Simulation summary

When the (10-10) surface of LuCuIn (P-62m) (t_film = 12.6 Å) is calculated with DFT-r2SCAN (remark: doubtful), the density of states within about 0.2 eV of the Fermi energy is 0.556 states/eV per atom.

When the (001) surface of TaRh (P4/nmm) (t_film = 11.9 Å) is calculated with DFT-r2SCAN, the density of states within about 0.2 eV of the Fermi energy is 0.937 states/eV per atom.